DFT results

crystal, space group, case, method, result
V10Ge7, P-31m, -, HISS, DOS near E_F (about ±0.4 eV) 0.444 states/eV per atom
B2 nickel monoaluminide, Pm-3m, "Cr_{Ni}, with 6.25% chromium", PBEsol, DOS near E_F (about ±0.4 eV) 0.522 states/eV per atom; spin polarization near E_F -6.56 %; total magnetization of the cell 1.069 Bohr magnetons; highest spin moment of any atom 0.960 Bohr magnetons
ordered AgAl0.25Ga0.75Te2, Cm, -, PBEsol, "DOS near E_F (about ±0.4 eV) 0.137 states/eV per atom; energy of mixing ΔE_mix (reference states: AgAlTe2 and AgGaTe2, both in space group Pmn21) -0.053 meV per atom"
Nb2IrPdSi2, Pmc21, "As_{Si} (site 1 of 2), site fraction 1/8", r²SCAN, DOS near E_F (about ±0.4 eV) 0.498 states/eV per atom
Sc3BC3, P4/mmm, -, SOGGA, DOS near E_F (about ±0.4 eV) 0.270 states/eV per atom
CaScAu4Al2, R-3m, "Si_{Al}, site fraction 1/8", r²SCAN, DOS near E_F (about ±0.4 eV) 0.387 states/eV per atom
γ′-Cu3Al, -, "Bi substituting for Al, 1 in 8", HSE06, DOS near E_F (about ±0.4 eV) 0.252 states/eV per atom
Sc4PdGa3, Pmm2, -, HSE03, DOS near E_F (about ±0.4 eV) 0.585 states/eV per atom
Au7Ag3, C2/m, -, HSE06, DOS near E_F (about ±0.4 eV) 0.226 states/eV per atom
FePd9Ag2, P4/mmm, -, r²SCAN+rVV10, DOS near E_F (about ±0.4 eV) 0.810 states/eV per atom; spin polarization near E_F -25.77 %; highest spin moment of any atom 3.609 Bohr magnetons
C40 tantalum disilicide, -, "La_{Ta}, site fraction 1/18", SG4, DOS near E_F (about ±0.4 eV) 0.298 states/eV per atom
ScCoC2, P4/nmm, -, HSE06, DOS near E_F (about ±0.4 eV) 0.121 states/eV per atom